DFT results

wurtzite GaN, complex formed by F on the N site and Ca on the Ga site, charge 0, spin 1/2, about C1 symmetry, nucleus: N with 4 Ga at 1.93 to 1.96 Å, 1.96 Å from the atom with the most spin, the lower in isotropic coupling's size of 2 such
functional: r2SCAN on HSE06 geometries
remark: this charge is never the stable one
quadrupolar coupling constant CQ for nitrogen-14: 0.15 MHz
Voronoi spin population of the atom: 0.087 electrons

2H-AlN, complex formed by a vacant N site and Y on the Al site, charge 0, spin 1/2, about Cs symmetry, nucleus: N with 4 Al at 1.87 to 1.90 Å, 3.68 Å from the atom with the most spin, mean of 2 alike
functional: r2SCAN on HSE06 geometries
remark: the sign means little, as η is near 1
quadrupolar coupling constant CQ for nitrogen-14: -0.13 MHz